First-principles data

Calculations on MnOsPtGa (space group R3m) (+3% uniaxial strain along [0001]) with GGA-PBE yield a net moment of 0.00 μB/atom.